Simulation summary

Compound; Space group; Functional; Remark; Total magnetic moment per atom [Bohr magnetons per atom]
Ba2SrCoO4(O2); P-1; r2SCAN+U; -; 0.0
Ga4Se3S; P2/m; HSE06+D3; -; 0.0
Ag4Mn3O8; R-3m; r2SCAN+U; -; 0.0
ScHf2NbMo2C6; R-3m; r²SCAN; -; 0.0
Er2HfSeS4; Pnma; r²SCAN; 4f moments left out; 0.0
Sr2AgSc2Ge2VO12; C2/c; r²SCAN; -; 0.0
GaHf2NbO8; I-42m; GGA-PBEsol; -; 0.0
Sn6GeO8; F-43m; r²SCAN; -; 0.0
CaZn2; P6_3/mmc; r²SCAN; -; 0.0
Mg3As2I12; P2/m; HSE; -; 0.0
WP2; Cmce; rev-vdW-DF2; -; 0.0
AgAlS2; P3m1; r2SCAN+rVV10; -; 0.0
BaS2; C2/c; r²SCAN; -; 0.0
Bi4Ta9Nb3S24; P-62m; HSE; -; 0.0
Ni2PdSn4; R-3m; r²SCAN; -; 0.0
Nb5B4N2; Immm; r²SCAN; -; 0.0